{"formula": "intermetallic NiRhPt", "sg": "I4mm", "xc": "DFT-r2SCAN", "width of the energy range where the principal components of Re ε differ in sign [eV]": 0.00, "interband ε2 averaged over 800–2500 nm": 66}
{"formula": "NaAcSe2", "sg": "R-3m", "xc": "r²SCAN+rVV10 shifted to the HSE06 gap", "static refractive index n(0)": 2.27, "electronic dielectric constant": 5.16, "real part of the complex refractive index at 589 nm": 2.40, "Δn (long-wavelength limit)": 0.097, "Δn(589 nm)": 0.116, "Abbe number": 13}
{"formula": "Mg2Au4ZnGe", "sg": "R-3m", "xc": "DFT-r2SCAN", "real part of the relative permittivity at 633 nm": -20, "imaginary permittivity ε″ at 633 nm": 32}
{"formula": "praseodymium molybdenum carbide (Pr2Mo2C3)", "sg": "P2_1/c", "xc": "DFT-r2SCAN", "intensity reflection coefficient at 450 nm [%]": 43, "intensity reflection coefficient at 550 nm [%]": 45, "intensity reflection coefficient at 633 nm [%]": 47, "intensity reflection coefficient at 650 nm [%]": 48}
{"formula": "zirconium palladium phosphide (ZrPdP)", "sg": "Pnma", "xc": "DFT-r2SCAN", "4d orbital population per Zr atom (occupied states)": 3.2, "occupied Zr 4d band center relative to the Fermi level [eV]": -3.04, "4d orbital population per Pd atom (occupied states)": 9.1, "occupied Pd 4d band center relative to the Fermi level [eV]": -4.31, "3p orbital population per P atom (occupied states)": 3.8, "occupied P 3p band center relative to the Fermi level [eV]": -4.94}
{"formula": "intermetallic SrCaAg3", "sg": "Cmcm", "xc": "DFT-r2SCAN", "average volume per atom [Å³/atom]": 27}
{"formula": "intermetallic In4Bi3", "sg": "R-3", "xc": "r²SCAN+rVV10", "5s orbital population per In atom (occupied states)": 1.4, "occupied In 5s band center relative to the Fermi level [eV]": -4.60, "5p orbital population per In atom (occupied states)": 1.6, "6s orbital population per Bi atom (occupied states)": 1.7, "occupied Bi 6s band center relative to the Fermi level [eV]": -10.73, "6p orbital population per Bi atom (occupied states)": 3.2}
{"formula": "intermetallic LaMg4Zn2", "sg": "Cmmm", "xc": "DFT-r2SCAN", "5d orbital population per La atom (occupied states)": 2.9, "occupied La 5d band center relative to the Fermi level [eV]": -1.35, "4f orbital population per La atom (occupied states)": 0.1, "occupied La 4f band center relative to the Fermi level [eV]": -1.01, "3d orbital population per Zn atom (occupied states)": 10, "occupied Zn 3d band center relative to the Fermi level [eV]": -7.22}
{"formula": "intermetallic Ta5Tc3", "sg": "P4/mmm", "xc": "DFT-r2SCAN", "Im ε_inter at ħω = 0.5 eV": 34, "Im ε_inter at ħω = 0.75 eV": 20, "Im ε_inter at ħω = 1 eV": 16, "Im ε_inter at ħω = 1.25 eV": 17, "Im ε_inter at ħω = 1.5 eV": 20, "Im ε_inter at ħω = 2 eV": 35}
{"formula": "La3Pd8Zn3", "sg": "C2/m", "xc": "DFT-r2SCAN", "average volume per atom [Å³/atom]": 19}
{"formula": "rubidium potassium neptunium fluoride (Rb2KNpF6)", "sg": "P2_1/c", "xc": "DFT-r2SCAN", "magnetic moment per atom [μB per atom]": 0.4}
{"formula": "BaLaPd2In4", "sg": "Amm2", "xc": "DFT-r2SCAN", "400–700 nm absorption cross section per volume of a sphere in water in the small-particle limit [μm²/μm³]": 16, "700–1350 nm absorption cross section per volume of a sphere in water in the small-particle limit [μm²/μm³]": 6.0}
{"formula": "intermetallic Sc4CuGa3", "sg": "R-3m", "xc": "DFT-r2SCAN", "Im ε_inter at ħω = 0.5 eV": 15, "Im ε_inter at ħω = 0.75 eV": 9.5, "Im ε_inter at ħω = 1 eV": 14, "Im ε_inter at ħω = 1.25 eV": 23, "Im ε_inter at ħω = 1.5 eV": 28, "Im ε_inter at ħω = 2 eV": 23}
{"formula": "intermetallic Sc3Ir4Al", "sg": "Pmmm", "xc": "DFT-r2SCAN", "single-crystal elastic constant C44 [GPa]": 93.3, "single-crystal elastic constant C55 [GPa]": 105, "single-crystal elastic constant C66 [GPa]": 102}
{"formula": "BaMnGe2S6", "sg": "C2/c", "xc": "DFT-r2SCAN", "rigidity modulus [GPa]": 24.2, "elastic modulus (E) [GPa]": 61.8, "transverse contraction ratio": 0.28, "density [g/cc]": 3.72, "K [GPa]": 46.4, "universal anisotropic index": 0.06}
{"formula": "intermetallic TiRh2Cu", "sg": "Pmmn", "xc": "DFT-r2SCAN", "3d orbital population per Ti atom (occupied states)": 2.7, "occupied Ti 3d band center relative to the Fermi level [eV]": -2.50, "4d orbital population per Rh atom (occupied states)": 8.4, "occupied Rh 4d band center relative to the Fermi level [eV]": -2.60, "3d orbital population per Cu atom (occupied states)": 9.7, "occupied Cu 3d band center relative to the Fermi level [eV]": -2.34}
{"formula": "Ti3TaNb4", "sg": "Immm", "xc": "DFT-r2SCAN", "unscreened free-carrier plasma energy ħω_p [eV]": 5.27, "unscreened plasma energy (minimum over polarisation directions) [eV]": 4.24, "energy of the lowest-lying plasmon [eV]": 10.49, "localised surface plasmon Q factor (−ε1/ε2) for 633 nm light": 0.31, "solar absorptance αs (opaque) [%]": 33, "fraction of daylight transmitted by a 10-nm-thick film [%]": 28}
{"formula": "intermetallic Pd8AuIn2", "sg": "C2/m", "xc": "DFT-r2SCAN", "single-crystal elastic constant C44 [GPa]": 61.1, "single-crystal elastic constant C55 [GPa]": 31.0, "single-crystal elastic constant C66 [GPa]": 65.3, "single-crystal elastic constant C15 [GPa]": -16.7, "single-crystal elastic constant C25 [GPa]": 6.9, "single-crystal elastic constant C35 [GPa]": 14.6}
{"formula": "intermetallic PtCu2Au", "sg": "Cmmm", "xc": "DFT-r2SCAN", "single-crystal elastic constant C11 [GPa]": 287, "single-crystal elastic constant C12 [GPa]": 168, "single-crystal elastic constant C13 [GPa]": 133, "single-crystal elastic constant C22 [GPa]": 203, "single-crystal elastic constant C23 [GPa]": 170, "single-crystal elastic constant C33 [GPa]": 270}
{"formula": "calcium yttrium selenide (CaY2Se4)", "sg": "P2/m", "xc": "DFT-HSE06", "calculated bandgap [eV]": 1.9}
{"formula": "SbClF3", "sg": "Pm", "xc": "r²SCAN+rVV10", "Sb–F nearest-neighbor distance [angstrom]": 1.86, "Sb–Cl nearest-neighbor distance [angstrom]": 2.28}
{"formula": "ordered Sr2.5Ca0.5Ag", "sg": "Immm", "xc": "DFT-r2SCAN", "remark": "metallic, and in good metals electrons carry most of the heat", "bulk-to-shear modulus ratio": 2.04, "longitudinal sound velocity [km/s]": 2.95, "shear-wave speed cs [km/s]": 1.61, "Debye velocity [km/s]": 1.79, "characteristic Debye temperature Θ [K]": 152, "minimum lattice thermal conductivity [W/(m K)]": 0.28}
{"formula": "SrWON2", "sg": "P1", "xc": "r²SCAN shifted to the HSE06 gap", "static refractive index n(0)": 2.87, "electronic dielectric constant": 8.24, "real part of the complex refractive index at 589 nm": 3.13, "Δn (long-wavelength limit)": 0.259, "Δn(589 nm)": 0.402, "direct absorption onset at α = 1 μm⁻¹ [eV]": 1.63}
{"formula": "actinium aluminum vanadium oxide (Ac3Al2VO9)", "sg": "P-3m1", "xc": "r²SCAN+U", "Curie–Weiss temperature [K]": -9.3}